Simulation summary

At the MACE-MPA-0 (machine-learned potential) level, a neutral Au vacancy in Na2Au (I4/mcm) (24-atom cell, Na-rich) shows a formation energy of 0.26 eV.